Simulation summary

* Ga diffusion along the Cu(111)/N-terminated TiN(111) coincidence interface, 4:3 surface unit cells, twist angle 30°, in-plane strain in TiN of -2.4% and -2.4%: GGA-PBEsol (remark: the same calculation in r2SCAN missed its lab check; an idealized interface) Ga_Cu–V_Cu pair migration barrier along [-101] 0.81 eV, Ga_Cu–V_Cu pair migration barrier along [1-21] 0.81 eV